{"compound": "Sn4Si3", "space_group": "R3m, rhombohedral", "method": "r2SCAN meta-GGA", "density of states within about 0.4 eV of the Fermi level [states/eV per atom]": 0.098}
{"compound": "Co3RuW2", "space_group": "R-3m, rhombohedral", "method": "r2SCAN meta-GGA", "remark": "doubtful: two programs disagree under PBEsol", "extinction coefficient at 589 nm": 4.288, "extinction coefficient at 193 nm": 2.514}
{"compound": "Al3InPAs3", "space_group": "Pmm2, orthorhombic", "method": "DFT (PBEsol)", "shear modulus (Hill average) [GPa]": 36.70, "Young's modulus (Hill average) [GPa]": 93.97, "Poisson's ratio (Hill average)": 0.280, "Vickers hardness (empirical estimate) [GPa]": 5.541, "longitudinal speed of sound in a polycrystal [km/s]": 5.486}
{"compound": "NaAg2VS3Se", "space_group": "Cm", "method": "HSE06 hybrid DFT", "remark": "doubtful", "electron effective mass [electron masses]": 4.69}
{"compound": "Mg4CsSbP2", "space_group": "P4/mmm, tetragonal", "method": "DFT (PBEsol)", "volume [Å³ per atom]": 27.1}
{"compound": "C22H10Cl4N2", "space_group": "P-1", "method": "HSE06+D3(BJ)", "remark": "doubtful", "hole mass (harmonic mean over directions) [m_e]": 3.248}
{"compound": "hexagonal close-packed argon", "method": "r2SCAN+D3(BJ)-ATM", "energy relative to the fcc structure [meV/atom]": -0.01}
{"compound": "FeV4O4", "space_group": "I4/m, tetragonal", "method": "DFT (PBEsol)", "density of states within about 0.2 eV of the Fermi level [states/eV per atom]": 0.501, "spin polarisation near the Fermi level [%]": -2.80, "largest spin moment on one atom [μB]": 1.692}
{"compound": "GaAl2Cr6B6", "space_group": "C2/m, monoclinic", "system": "under biaxial strain of +1% in the (100) plane", "method": "r2SCAN meta-GGA", "calculated band gap [eV]": 0.00}
{"compound": "SnCuNiPd", "space_group": "Pmmm, orthorhombic", "system": "[001]–[010] shear strain: +3.6%", "method": "r2SCAN meta-GGA", "lowest optical phonon at the zone centre (negative if imaginary) [cm⁻¹]": 110.8}
{"compound": "In2Au3Pd2Ni2", "space_group": "P1, triclinic", "system": "atomic ordering with Cm symmetry", "method": "HSEsol+SOC", "calculated band gap [eV]": 0.00}
{"compound": "Cu3Pd4Ge", "space_group": "I4/mmm, tetragonal", "method": "DFT-LDA", "remark": "doubtful: it includes the strain energy of another functional's geometry", "formation energy [eV per atom]": -0.25}
{"compound": "InBAs2", "space_group": "R3m, rhombohedral", "method": "r2SCAN meta-GGA", "density of states within about 0.2 eV of the Fermi level [states/eV per atom]": 0.052}
{"compound": "Ga4Ti2Er", "space_group": "I4/mmm, tetragonal", "system": "under biaxial strain of +1.5% in the (001) plane", "method": "DFT (PBEsol)", "remark": "doubtful: the cell may not be fully relaxed", "mean in-plane stress, positive in tension [GPa]": 2.787}
{"compound": "Ni2WSi2", "space_group": "I4/mmm, tetragonal", "system": "cell parameters taken from NbNi2Si2", "method": "HSE06 hybrid DFT", "calculated band gap [eV]": 0.00}
{"compound": "Ag2Zn5Al", "space_group": "Pbam", "method": "r2SCAN meta-GGA", "formation energy [eV per atom]": 0.03}